Calculated properties

compound & space group & system & functional & remark & result \\
\hline
WC-type niobium mononitride & - & ε$_{biax}$ = +1.5% in the (11$\bar{2}$0) plane & PBE & - & density of states within about 0.2 eV of the Fermi level 0.100 states/eV per atom; energy relative to the unstrained cell 10.23 meV/atom; mean in-plane stress, positive in tension 10.08 GPa \\
monoclinic RuCo$_{5}$ & #10 & uniaxial strain ε = +1% along [010] & r2SCAN & - & density of states within about 0.2 eV of the Fermi level 0.733 states/eV per atom; spin polarisation near the Fermi level -38.51 %; largest spin moment on one atom 1.969 μB \\
L1₀-ordered AgAu & - & +2% [100] uniaxial strain, lateral dimensions fixed & PBE & - & density of states within about 0.2 eV of the Fermi level 0.284 states/eV per atom; mean Fermi velocity 12.31 10⁵ m/s; energy relative to the unstrained cell 3.229 meV/atom; uniaxial stress, positive in tension 2.816 GPa \\
TiVO4 & I-4m2 & at 4 GPa & LDA & - & density of states within about 0.2 eV of the Fermi level 0.504 states/eV per atom; spin polarisation near the Fermi level 80.82 %; largest spin moment on one atom 0.754 μB \\
RhAgCuIn & Pmmm & - & PBEsol & - & density of states within about 0.2 eV of the Fermi level 0.233 states/eV per atom; mean Fermi velocity 6.876 10⁵ m/s \\
TaWN2 & P-6m2 & - & AM05 & - & density of states within about 0.2 eV of the Fermi level 0.398 states/eV per atom; mean Fermi velocity 5.841 10⁵ m/s \\
tetragonal HfNi$_{2}$Si$_{2}$ & #139 & ε$_{biax}$ = -1.2% in the (001) plane & PBE & - & density of states within about 0.2 eV of the Fermi level 0.560 states/eV per atom; energy relative to the unstrained cell 2.701 meV/atom; mean in-plane stress, positive in tension -2.683 GPa \\
monoclinic Ta$_{2}$Nb$_{4}$C$_{3}$ & #12 & C2/m-type order, 50% pairs of dissimilar atoms & TPSS & - & density of states within about 0.2 eV of the Fermi level 0.293 states/eV per atom \\
tetragonal InYAs$_{2}$N$_{4}$ & #115 & - & AM05 & - & density of states within about 0.2 eV of the Fermi level 0.068 states/eV per atom \\
NbTe2 & - & sheet, on the lattice of VTe2 & PW91 & - & density of states within about 0.2 eV of the Fermi level 0.761 states/eV per atom \\
MnP-type FeAs & Pnma & +1.2% biaxial strain in the (010) plane & r2SCAN & doubtful & density of states within about 0.2 eV of the Fermi level 0.081 states/eV per atom \\
Li4CaCdSn2 & R-3m & - & PBEsol & - & density of states within about 0.2 eV of the Fermi level 0.245 states/eV per atom; shear modulus (Hill average) 20.63 GPa; Young's modulus (Hill average) 52.20 GPa; elastic constant C11 87.43 GPa; elastic constant C12 14.14 GPa; elastic constant C13 13.79 GPa \\
γ′-Fe4C & Pm-3m & +3% uniaxial strain along [111], other dimensions held & RPBE & - & density of states within about 0.2 eV of the Fermi level 1.168 states/eV per atom; spin polarisation near the Fermi level -52.64 %; largest spin moment on one atom 3.060 μB \\
tetragonal ReMoO$_{6}$ & #123 & uniaxial strain ε = -2% along [100] & rev-vdW-DF2 & - & density of states within about 0.2 eV of the Fermi level 0.153 states/eV per atom \\
cubic Li$_{2}$AgAu & #225 & - & r2SCAN & - & density of states within about 0.2 eV of the Fermi level 0.248 states/eV per atom; mean Fermi velocity 10.19 10⁵ m/s \\
tetragonal LuMn$_{2}$AlAs & #107 & - & PBEsol & - & density of states within about 0.2 eV of the Fermi level 0.603 states/eV per atom; spin polarisation near the Fermi level -14.85 %; largest spin moment on one atom 2.008 μB \\